DFT results

Calculations on CoEr₃Si₃ (space group C2/m, #12) with r²SCAN yield a principal EFG component Vzz at the Co site of -4.84 ×10²¹ V/m², an EFG asymmetry parameter η at the Co site of 0.94, an absolute value of the nuclear quadrupole coupling constant of cobalt of 49.1 MHz and a highest-frequency Co NQR line of 9.52 MHz.